First-principles data

- A15 Ti₃Ir, Ti-site Pd, 1 in 24: r2SCAN energy of substitution -0.67 eV